Simulation summary

1. triclinic RhSi3As2 (space group P1, no. 1), palladium dopant on a rhodium site (site 2 of 2), 1 in 6: hybrid DFT (HSE06) computed width of the largest electronic gap close to E_F 0.303 eV, computed highest occupied to lowest unoccupied eigenvalue gap 0.000 eV